DFT results

formula; system; method; remark; result
amorphous In-Ga-Zn oxide (In:Ga:Zn = 2:2:1); "In atom (bonded to 6 O; 3.36 Å from the defect) at interstitial H (charge -1; as H on metal; nearest metals Ga at 1.6 Å, In at 2.5 Å, Zn at 3.3 Å, Zn at 3.3 Å and In at 3.3 Å)"; LAK on r²SCAN geometries; "such values missed their lab check, which had only other elements; a learned potential made the glass; usually not the lowest form at this charge; the sign means little, as η is near 1"; ¹¹⁵In NQCC (C_Q) -263 MHz
dried amorphous SiO2, with strained, exposed Si and 1.4 free OH per nm²; "reaction Ru(tmm)(CO)3 → Ru(tmm)(CO)2* + CO (Ru(tmm)(CO)3 = tricarbonyl(trimethylenemethane)ruthenium) at a full inhibitor layer of aniline (bound by aniline → C6H6N* + H*; 1.4 per nm²), less one molecule per cell,, 1.45 nm² cell, gas at 10 Pa"; transition-state theory on r²SCAN+rVV10; "not checked against measurements; an unconfirmed saddle; one patch of a glass that a learned potential made; the slab has a lower form; with estimated vibrations"; "log₁₀ of the net reaction rate per surface site (s⁻¹) at 150 °C, side reactions ignored -15.1; log₁₀ of the net reaction rate per surface site (s⁻¹) at 250 °C, side reactions ignored -12.4; log₁₀ of the net reaction rate per surface site (s⁻¹) at 350 °C, side reactions ignored -10.6"
the gas-phase ion-pair formation e⁻ + GeEt3 → GeEt2⁻ + C2H5⁺ + e⁻; -; B2GP-PLYP-D3(BJ)//ωB97X-D3(BJ); not checked against measurements; minimum energy thermochemically required for the reaction at 0 K 9.43 eV
Cl-terminated Si0.5Ge0.5(100)-(2×1) with one Cl per dimer atom; "etch step (*Ge)SiCl3 → *GeCl + SiCl2(g) (SiCl2 leaving; once the site has reacted with 2 Cl2), at the Si that starts bonded to Cl at 2.07, Cl at 2.07, Cl at 2.08, Cl at 2.69 and Ge at 2.55 Å, whose 2.07 Å bond breaks, whose 2.55 Å bond breaks, 1.22 nm² cell"; transition-state theory on rev-vdW-DF2//r²SCAN+rVV10; "r2SCAN+rVV10 missed its lab check on barriers; includes the strain of a crowded layer; one random arrangement of the alloy"; "decadic logarithm of the rate coefficient in s⁻¹ for passage over the barrier at 25 °C -2.7; decadic logarithm of the rate coefficient in s⁻¹ for passage over the barrier at 250 °C 4.2; decadic logarithm of the rate coefficient in s⁻¹ for passage over the barrier at 600 °C 7.9"
amorphous Ga2O3; "O atom (bonded to 3 Ga; 3.75 Å from the defect) at interstitial H (charge -1; as a hydroxyl; nearest metals Ga at 2.0 Å, Ga at 2.5 Å, Ga at 2.5 Å, Ga at 3.1 Å and Ga at 3.7 Å)"; DFT (r2SCAN); "not checked against measurements; a learned potential made the glass; metals trap two of the electrons, and in HSE06 such forms are almost never as stable as charge +1; without the cell's charged background, about 0.2 eV higher per unit of positive charge; with the core hole its sign may differ"; "O 1s binding energy shift in the initial-state approximation, relative to the O mean in the pristine film 0.14 eV; initial-state ΔBE(O 1s) vs. the same atom without the defect 0.04 eV"
reaction [NbOF(OH)2(H2O)2] + HF ⇌ [NbOF2(OH)(H2O)2] + H2O in aqueous solution; -; PBE0-D3(BJ)/SMD//B3LYP-D4 with 12 explicit outer waters; not checked against measurements, and ωB97M-V/SMD's mean absolute error on binding constants is 1.8 log units; decimal logarithm of the equilibrium constant K at 25 °C 2.9
bare Ru(0001); "tricarbonyl(1,3-cyclohexadiene)ruthenium adsorbed on a full inhibitor layer of butanal (bound by butanal → C4H7O* + ½ H2; 3.8 per nm²), less one molecule per cell,, 1.57 nm² cell, gas at 10 Pa"; transition-state theory on r²SCAN+rVV10; "not checked against measurements; it binds more strongly between the inhibitors; the inhibitors move aside, over an unknown barrier; with estimated vibrations"; log10 θeq of the intact molecule at 250 °C, neglecting reactions -9.4
aqueous cleavage of the Si-H bond of Si(OSiH3)3-H (a cluster model of silicon's native oxide) by water (helped by H3PO4); 3 further explicit waters, etchant at 1 mol/L, associative path; r²SCAN-D4/SMD//B3LYP-D4; "this method missed its lab check; the change with temperature is unreliable"; "decadic logarithm of the Eyring–Polanyi rate per bond in s⁻¹ at 80 °C with etchant at 1 mol dm⁻³ -2.2; decadic logarithm of the Eyring–Polanyi rate per bond in s⁻¹ at 160 °C with etchant at 1 mol dm⁻³ -1.4"
reaction Si(CH3)2(N(CH3)2)* → N(CH3)2* + Si(CH3)2* on Mo(110); -; rev-vdW-DF2; not checked against measurements; reaction energy with each species adsorbed separately -0.05 eV
c-Si; B interstitial (B_i), charge 0, spin 1/2, about Cs symmetry; hybrid DFT (HSE06); this charge is never the stable one; "total spin-up minus spin-down population of the B atoms 0.36 electrons; total spin-up minus spin-down population of the Si atoms 0.64 electrons"
the gas-phase reaction SiCl3OCH(CH2N(CH3)2)(CH3) → CH3N(CH3)CH2C(CH3)O + SiHCl3; -; ωB97M(2)//PBE0-D3(BJ); the same calculation in ωB97M-V missed its lab check on main-group barriers; activation enthalpy at 298 K (one step) 250.8 kJ mol⁻¹
RuCl(CO)* dissociation to RuCl* + CO* over the Ru/Si-terminated CsCl-type RuSi(110) slab; -; optB88-vdW//rev-vdW-DF2; this method puts whole depositions too far uphill; reaction energy with each species adsorbed separately 0.24 eV